Simulation summary

AlN(10-10), with one OH on each top Al and one H on each top N, N atom (in C8H25HfN4; bonded to H, 2 C and Hf) of reacted Hf(NMe2)4 (split into C6H18HfN3 (on O) and C2H7N (with H from the slab, with no bond to the surface)), coverage 1.08 per nm² / PBEsol ΔSCF on r²SCAN+rVV10 geometries (remark: its lab check passed, but had no case like this; the surface is metastable, as it has a lower form; other products may be lower) / core-level N 1s binding energy (from the vacuum level of the adsorbate-free surface, calibrated to one measured line): 404.18 eV / core-level N 1s binding-energy shift (relative to the substrate's own line): 2.31 eV
HfO2(001) (monoclinic, clean surface), N atom (in C10H30N5Ta; bonded to 2 C and Ta, and to Hf of the surface; N-C 1.47 Å, N-Ta 2.32 Å, N-surface Hf 2.16 Å) of reacted Ta(NMe2)5 (split into C8H24N4Ta (on Hf and O) and C2H6N (on Hf)), adsorption density 0.95 nm⁻² / r²SCAN ΔSCF on r²SCAN+rVV10 geometries (remark: its lab check passed, but had no case like this; the surface is metastable, as it has a lower form; includes a rearrangement of the slab; other products may be lower) / core-level N 1s binding energy (from the vacuum level of the adsorbate-free surface, calibrated to one measured line): 403.55 eV
amorphous InGaZnO4 with 6.9 OH groups/nm², N atom (bonded to 3 C, and to Zn of the surface) of intact adsorbed (3-dimethylaminopropyl)dimethylindium, adsorption density 0.86 nm⁻² / r²SCAN ΔSCF on r²SCAN+rVV10 geometries (remark: its lab check passed, but had no case like this; one small patch, and a learned potential made the glass; the surface is metastable, as it has a lower form; partly dissociated, with a bond stretched by over 18%; a bond of the surface opens) / core-level N 1s binding energy (from the vacuum level of the adsorbate-free surface, calibrated to one measured line): 404.83 eV
Si0.5Ge0.5(100) with Si–OH and Ge–H on every dimer, alternating sides along the dimer row, N atom (in F2N; bonded to 2 F, and to Ge of the surface) of reacted NF3 (split into F2N (on Ge) and F (on Si)), adsorption density 0.82 nm⁻² / r²SCAN ΔSCF on r²SCAN+rVV10 geometries (remark: one random arrangement of the alloy; other products may be lower; less sure, as electrons probably drifted into a level that the hole pulls down) / core-level N 1s binding energy (from the vacuum level of the adsorbate-free surface, calibrated to one measured line): 406.22 eV
(111) face of TiN with NH filling all positions of the missing next nitrogen layer, surface N atom (bonded to 3 Ti, and to Ti of the adsorbate; level with the adsorbate-free surface's top heavy atom) beside the adsorbed product of the step N-Ti(NEtMe)3* + NH3 → N-Ti(NH2)(NEtMe)2* + HNEtMe (earlier: Ti(NEtMe)4 binds at N-H and loses NEtMe as HNEtMe), adsorption density 1.08 nm⁻² / RPBE ΔSCF on r²SCAN+rVV10 geometries (remark: its lab check passed, but had no case like this; an idealized termination; the product may have lower forms) / core-level N 1s binding energy (from the Fermi level, calibrated to one measured line): 395.92 eV / core-level N 1s binding-energy shift (relative to the substrate's own line): -1.30 eV
bare wurtzite ZnO(10-10), N atom (in FN; bonded to F, and to O of the surface) of reacted NF3 (split into FN (on O) and 2 × F (on Zn)), coverage 0.75 per nm² / HSE06 ΔSCF on r²SCAN+rVV10 geometries (remark: its lab check passed, but had no case like this; other products may be lower; less sure, as electrons probably drifted into a level that the hole pulls down; functionals disagree widely) / core-level N 1s binding energy (from the vacuum level of the adsorbate-free surface, calibrated to one measured line): 408.99 eV
(2×2)-O/Ru(0001) (0.25 ML, hcp hollow), N atom (bonded to 2 C and Si, and to Ru of the surface) of intact adsorbed SiH2(NEt2)2, adsorption density 0.57 nm⁻² / PBEsol ΔSCF on r²SCAN+rVV10 geometries (remark: its lab check passed, but had no case like this; partly dissociated, with a bond stretched by over 18%; at best metastable, as a reacted form is lower; a bond of the surface opens) / core-level N 1s binding energy (from the Fermi level, calibrated to one measured line): 398.71 eV
bare Ir(111), N atom (bonded to 2 C and Ta, and to Ir of the surface; one of 2 alike) of intact adsorbed Ta(NtBu)(NEt2)3, coverage 0.63 per nm² / r²SCAN ΔSCF on r²SCAN+rVV10 geometries (remark: its lab check passed, but had no case like this) / core-level N 1s binding energy (from the Fermi level, calibrated to one measured line): 397.99 eV
clean β-Si3N4(0001) slab, surface N atom (bonded to 2 Si, and to C and Co of the adsorbate; 0.3 Å below the adsorbate-free surface's top heavy atom) beside intact adsorbed dicobalt hexacarbonyl tert-butylacetylene, adsorption density 0.67 nm⁻² / HSE06 ΔSCF on r²SCAN+rVV10 geometries (remark: its lab check passed, but had no case like this; the surface is metastable, as it has a lower form; partly dissociated, with a bond stretched by over 18%; at best metastable, as a reacted form is lower; a bond of the surface opens) / core-level N 1s binding energy (from the vacuum level of the adsorbate-free surface, calibrated to one measured line): 404.16 eV / core-level N 1s binding-energy shift (relative to the substrate's own line): 1.50 eV
SiO2/4H-SiC structure (polar faces) after nitridation, N atom (bonded to 3 Si at 1.72 to 1.73 Å; 4.5 Å from the defect's centre; 1.0 Å into the amorphous SiO2 from the interface at the Si face (0001) of 4H-SiC) at an O vacancy (charge 0; 3.9 Å into the amorphous SiO2 from the interface at the Si face (0001) of 4H-SiC) in a stack / PBEsol ΔSCF on HSE06 geometries (remark: atoms' shifts narrowly missed their lab check; one small model of the interface) / core-level N 1s binding energy (from the valence band maximum of 4H-SiC, calibrated to one measured line): 396.73 eV
bare anatase-phase TiO2 (101) substrate, N atom (bonded to 2 H and N; donating 2 H bonds to O) of intact adsorbed N2H4, adsorption density 0.86 nm⁻² / r²SCAN ΔSCF on r²SCAN+rVV10 geometries / core-level N 1s binding energy (from the vacuum level of the adsorbate-free surface, calibrated to one measured line): 405.08 eV
adsorbate-free Co (0001) facet, N atom (bonded to N) of intact adsorbed N2, adsorption density 1.19 nm⁻² / RPBE ΔSCF on r²SCAN+rVV10 geometries / core-level N 1s binding energy (from the Fermi level, calibrated to one measured line): 398.70 eV